DFT results

Tetrakis(dimethylamido)hafnium adsorbed on a full inhibitor layer of 3-hexyne (bound by hexyne + H* → C6H11*; 2.8 per nm²), less one molecule per cell, on w-CoO(0001) with a bridging OH density of 5.7 × 10¹⁴ cm⁻² (Co native oxide model) (1.40 nm² surface unit cell, gas-phase pressure of 10 Pa) was studied in transition-state theory on optB88-vdW//r²SCAN+rVV10 (remark: not checked against measurements; it binds more strongly between the inhibitors; rates may be too high at low temperature; this method nearly closes the oxide's gap; with estimated vibrations), where its log10(θ) at adsorption-desorption equilibrium for the intact molecule, 250 °C, reactions ignored equals -4.6. An inhibitor layer of benzoic acid (bound by PhCOOH + OH* → C7H5O2* + H2O) on amorphous HfO2 surface bearing 6.7 OH groups per nm² (slab cell with a surface area of 1.19 nm²) was studied in ωB97M-V//r²SCAN+rVV10 (remark: r2SCAN+rVV10 missed its lab check on layers' densities and losses; one patch of a glass that a learned potential made), where its areal density at saturation (limit: no sites left, or further molecules bound more than 1.0 eV less strongly than the first) equals 5.0 molecules per nm². Within r²SCAN+rVV10, the reaction Mo(CO)6 → Mo(CO)5* + CO* (and then CO leaves to the gas) on Cu(100) surface with a c(2×2) half layer of Cl in fourfold hollows (slab cell with a surface area of 1.01 nm²) (remark: not checked against measurements) is found to have a ΔE, separated reactants → adsorbed products of 0.52 eV, an energy of the separated products relative to the separated reactants of 0.69 eV and a ΔE_des (gaseous product) of 0.17 eV. The reaction O-[C3H9Si]* + Al(iBu)3 → O-Al(iBu)2* + [C3H9Si]iBu (Al(iBu)3 = triisobutylaluminium) at a full inhibitor layer of (dimethylamino)trimethylsilane (bound by SiMe3(NMe2) + H* → SiC3H9* + C2H7N; 2.8 per nm²) on amorphous SiO2 surface bearing 4.1 OH groups per nm² (slab cell with a surface area of 1.45 nm²) was studied in HSE06-D3(BJ)//r²SCAN+rVV10 (remark: not checked against measurements; one patch of a glass that a learned potential made; the slab has a lower form), where its ΔE, separated reactants → adsorbed products equals -0.72 eV and its energy of the separated products relative to the separated reactants equals -0.59 eV. The reaction Mo(cht)(CO)3 → Mo(cht)(CO)2* + CO* (and then CO leaves to the gas; Mo(cht)(CO)3 = tricarbonyl(cycloheptatriene)molybdenum) at a full inhibitor layer of pyridine (bound by pyridine → C5H4N* + ½ H2; 4.5 per nm²), less one molecule per cell, on bare TiN(100) slab (slab cell with a surface area of 1.78 nm²) was studied in r²SCAN+rVV10 (remark: a spectator ligand has slipped on or left its metal; an unconfirmed saddle), where its interatomic distance between the reacting molybdenum and carbon atoms at the transition state equals 2.73 Å and its interatomic distance between the reacting carbon and titanium atoms at the transition state equals 4.11 Å. Within r²SCAN+rVV10, trichloro(cyclopentadienyl)hafnium adsorbed on bare (0001) face of cobalt (slab cell with a surface area of 0.84 nm²) is found to have a shortest hafnium–cobalt distance, from the molecule to the surface of 2.62 Å, a shortest chlorine–cobalt distance, from the molecule to the surface of 2.41 Å, a relative lengthening of the molecule's most elongated Hf-Cl bond upon adsorption of 13 % and a Bader net charge of the adsorbate of -0.37 e. Within transition-state theory on rev-vdW-DF2//r²SCAN+rVV10, tetraisopropoxohafnium adsorbed on a full inhibitor layer of (dimethylamino)trimethylsilane (bound by SiMe3(NMe2) → SiC5H14N* + ½ H2; 1.9 per nm²) on bare (0001) face of ruthenium (1.57 nm² surface unit cell, gas-phase pressure of 10 Pa) (remark: not checked against measurements; with estimated vibrations) is found to have a log10(θ) at adsorption-desorption equilibrium for the intact molecule, 250 °C, reactions ignored of -9.7. The reaction Hf(NMe2)4 → C8H23HfN4* + H* (by C-H scission, on the surface's metal atoms; Hf(NMe2)4 = tetrakis(dimethylamido)hafnium) at a full inhibitor layer of butanethiol (bound by BuSH → C4H9S* + ½ H2; 5.3 per nm²) on (110) face of tungsten with a half monolayer of atomic oxygen adsorbed in threefold hollow positions (2×1 periodicity) (1.70 nm² surface unit cell, gas-phase pressure of 10 Pa) was studied in transition-state theory on rev-vdW-DF2//r²SCAN+rVV10 (remark: not checked against measurements; from a constrained structure, not a true saddle; the final products' energy is unknown; with estimated vibrations), where its lg(r_net / s⁻¹) per site, competing pathways excluded, T = 150 °C equals -50.3, its lg(r_net / s⁻¹) per site, competing pathways excluded, T = 250 °C equals -42.1 and its lg(r_net / s⁻¹) per site, competing pathways excluded, T = 350 °C equals -36.4. The reaction [C5H14NSi]* + InCp → C5H5* + [C5H14NSi]In* (InCp = (cyclopentadienyl)indium) at a full inhibitor layer of (dimethylamino)trimethylsilane (bound by SiMe3(NMe2) → SiC5H14N* + ½ H2; 2.0 per nm²) on bare (110) face of molybdenum (slab cell with a surface area of 1.54 nm²) was studied in optB88-vdW//r²SCAN+rVV10 (remark: not checked against measurements; from a constrained structure, not a true saddle), where its apparent barrier (transition state vs. separated reactants) equals 0.64 eV and its surface reaction barrier starting from the adsorbed state equals 1.15 eV. The reaction [C2H3O2]* + MoO2(acac)2 → acac* + [C2H3O2]MoO2(acac)* (MoO2(acac)2 = bis(acetylacetonato)dioxomolybdenum) at a full inhibitor layer of acetic acid (bound by AcOH + OH* → C2H3O2* + H2O; 5.4 per nm²) on amorphous Al2O3 surface bearing 7.2 OH groups per nm² (slab cell with a surface area of 1.11 nm²) was studied in HSE06-D3(BJ)//r²SCAN+rVV10 (remark: not checked against measurements; a higher saddle may lie on the way; from a constrained structure, not a true saddle; one patch of a glass that a learned potential made; the reference layer relaxed to a lower form; the slab has a lower form), where its apparent barrier (transition state vs. separated reactants) equals 2.35 eV. Within transition-state theory on ωB97M-V//r²SCAN+rVV10, the reaction Mo(NtBu)2(NMe2)* + H2 → MoH(NtBu)(NHtBu)(NMe2)* on β-Si3N4(0001) with 6.0 OH and 6.0 NH per nm², carrying the product of O-H* + Mo(NtBu)2(NMe2)2 → O-Mo(NtBu)2(NMe2)* + HNMe2 (1.50 nm² surface unit cell, gas-phase pressure of 10 Pa) (remark: not checked against measurements; a lower path may exist; the precursor's own reaction is doubtful; the slab has a lower form; with estimated vibrations) is found to have a log10 of the rate constant from the adsorbed state in s⁻¹ at 250 °C of -5.8. Within r²SCAN+rVV10, the reaction N-H* + HfCp(NMe2)3 → N-Hf(C5H5)(NMe2)2* + HNMe2 (HfCp(NMe2)3 = (cyclopentadienyl)tris(dimethylamido)hafnium) on Si(100)(2×1) saturated with one NH2/H pair per dimer (all NH2 on one side of the row) (slab cell with a surface area of 1.18 nm²) is found to have a product-state length of the newly formed Hf–N bond of 2.09 Å.